First-principles data

r2SCAN+rVV10 on r2SCAN geometries run on initially clean Si(100)-p(2×2) buckled-dimer surface with Cl at a coverage of 10.2 × 10¹⁴ cm⁻², one impact of a neutral 25 eV Ar atom, incident along the normal, on a line that passes 1.55 Å from Cl 0.7 Å below the top and 1.81 Å from Cl 1.9 Å below the top, slab at 0 K, at the moment of the greatest force on the projectile (remark: not checked against measurements; one trajectory, not a mean) finished: potential energy (relative to the slab at rest and the projectile far away) = 6.92 eV
r2SCAN+rVV10 on r2SCAN geometries run on bare (111) face of Pt, one impact of a neutral 14.3 eV Xe atom, at peak projectile force in an impact at 45° to the surface normal on a slab at 0 K, incoming line at perpendicular distances of 1.69 and 0.41 Å from two uppermost Pt atoms (remark: not checked against measurements; one trajectory, not a mean) finished: potential energy (relative to the slab at rest and the projectile far away) = 3.43 eV
PBEsol on r2SCAN geometries run on bare (100) face of W, one impact of a neutral 15 eV He atom, incident along the normal, on a line that passes 0.70 Å from W at the top and 1.57 Å from W 1.5 Å below the top, slab at 0 K, at the moment of the greatest force on the projectile (remark: not checked against measurements; one trajectory, not a mean) finished: potential energy (relative to the slab at rest and the projectile far away) = 9.67 eV